DFT results

Calculations on LaRu2Sb2 (I4/mmm) with N12 (remark: doubtful: it includes the strain energy of another functional's geometry) yield a formation energy per atom of -0.63 eV atom⁻¹. Calculations on monoclinic ThSe2Cl2 (#12) with vdW-DF-cx (remark: doubtful: it includes the strain energy of another functional's geometry) yield a formation energy per atom of -1.69 eV atom⁻¹.